With HSE06-D3(BJ)//r2SCAN+rVV10 with a CCSD(T) cluster correction, we obtain for the etch step (*Si)(*SiH)2SiF + HF(g) → (*Si)(*SiH)SiF2 + *SiH2 (HF breaking the Si-Si chain bond) on (110)-oriented silicon in which every top surface atom carries one H atom (lateral cell size: 1.25 nm²) (remark: not checked against measurements) an adsorption energy before reaction (negative if bound) of -0.25 eV and a reaction energy (from the separated reactants to the product) of -0.33 eV. Calculations on monoclinic Hf0.5Zr0.5O2, space group P21/c, doped with calcium (9.38% of cation sites) and containing 4.69% compensating oxygen vacancies (stress-free, Zr15Hf14Ca3O61 SQS supercell, one configuration) with HSE06 hybrid DFT (remark: not checked against measurements) yield a theoretical band gap (counting any defect levels) of 5.30 eV. With r2SCAN ΔSCF on r2SCAN+rVV10 geometries, we obtain for an F atom (bonded to 3 Hf of the surface) of reacted F2 (split into 2 × F (on Hf)) on bare, unpassivated (-111) surface of the monoclinic polymorph of HfO2 (areal coverage of 0.76 per square nanometer) (remark: not checked against measurements; other products may be lower) a core-level F 1s binding-energy shift (relative to F bonded to F in gaseous F2) of -7.45 eV, an initial-state part of the F 1s shift (relative to F bonded to F in gaseous F2) of -4.33 eV and a final-state (screening) part of the F 1s shift (relative to F bonded to F in gaseous F2) of -3.12 eV. With G0W0@r2SCAN + r2SCAN relaxation energies, we obtain for As on Zr's site in HfZrO4 (P21) (an ordered alloy) (remark: the host's gap may be too narrow; not converged with the cell's size; not checked against measurements) a transition level above valence band (+1/-1) of 2.51 eV. Calculations on ZB AlN containing 25% boron (cation basis) (stress-free, Al36B12N48 SQS supercell, one configuration) with r2SCAN+rVV10 (remark: not checked against measurements) yield an energy relative to the wurtzite phase of 65.3 meV per formula unit. With r2SCAN meta-GGA, we obtain for a vacancy–F defect pair (V_Si–F_O) in low quartz (SiO2) (charge 0, C1 symmetry, local vibrational mode: the 2nd highest of 2, mainly a stretch of Si-F, in a phonon gap) a share of the mode's kinetic energy (on the defect's F) of 0.50, a share of the mode's kinetic energy (on a Si 1.57 Å from the defect's F) of 0.41 and an angle of the motion from the c axis (for the defect's F) of 69 degrees. With r2SCAN with semicore states, we obtain for a Ga atom (bonded to 4 O at 1.82 to 1.85 Å) in low-density a-InGaZnO4 (ρ = 5.24 g/cm³) (pristine structure from quench run 5) (remark: such values missed their lab check; a learned potential made the glass) a quadrupole coupling C_Q of ⁷¹Ga of -15.1 MHz. With r2SCAN+rVV10, we obtain for HfCl4 adsorbed on the (0001) face of β-Si3N4 carrying 6.0 × 10¹⁴ cm⁻² OH and 6.0 × 10¹⁴ cm⁻² NH (associative (non-dissociative) adsorption at 0.67 nm⁻²) (remark: the surface is metastable, as it has a lower form; a bond of the surface opens) a net Bader charge on the adsorbate of -0.13 e and a vacuum level shift on adsorption of 0.44 eV. With transition-state theory on optB88-vdW//r2SCAN+rVV10, we obtain for the reaction SiMe3(NMe2) → C5H14NSi* + H* (by C-H scission, with the H going to the surface's Cl; SiMe3(NMe2) = (dimethylamino)trimethylsilane) on Cu(100), with half a layer of Cl in fourfold hollows (c(2×2)) (1.01 nm² supercell, gas pressure 10 Pa) (remark: r2SCAN+rVV10 missed its lab check on sticking probabilities; a by-product's leaving isn't counted; the product can fall back, so it assumes a further step that takes 1 s; with estimated vibrations) a log10 of the net rate per site in s⁻¹, ignoring competing reactions (150 °C) of -17.7, a log10 of the net rate per site in s⁻¹, ignoring competing reactions (250 °C) of -17.0, a log10 of the net rate per site in s⁻¹, ignoring competing reactions (350 °C) of -16.4 and a log10 of the net rate per site in s⁻¹, ignoring competing reactions (450 °C) of -16.0. Calculations on a single Mo adatom on two layers of pseudomorphic Re on Ru(0001) with r2SCAN+rVV10 (remark: this method missed its lab check on metal adatoms; the added element's arrangement is assumed) yield an adsorption energy from the free atom (negative if bound) of -4.589 eV. With r2SCAN meta-GGA, we obtain for the bcc W(110) / 1 atomic plane of bcc Ta(110) / bcc W(110) junction (lowest layer listed first, strain within 2.7%, close-packed rows parallel) (remark: an idealized interface) an interlayer spacing (between the lower W and the Ta) of 2.29 Å and a shortest W-Ta distance (between the lower W and the Ta) of 2.80 Å. Calculations on gaseous CFClI (name: chlorofluoroiodomethyl radical) with ωB97M-V without VV10//ωB97X-D3(BJ) (remark: not checked against measurements) yield a mean static electronic polarizability of 9.46 Å³.